Calculated properties

crystal & space group & system & functional & remark & result \\
\hline
ordered Ba0.5Ca0.5Ni2Ge & P-6m2 & (11-20) surface plane, 6.1 Å thick film & DFT-r2SCAN & doubtful & density of states within about 0.2 eV of the Fermi level 0.637 states/eV per atom \\
In6Al7 & R-3m & neutral Al vacancy (12-fold site), 26-atom cell, Al-rich & DFT-PBEsol & doubtful & formation energy 0.29 eV \\
CuRh2O4 & Fd-3m & N substituting for O, 1 in 16 & SevenNet-0 (machine-learned potential) & - & substitution energy 2.73 eV \\
permingeatite (Cu3SbSe4) & - & - & TM & - & density of states within about 0.4 eV of the Fermi level 0.362 states/eV per atom \\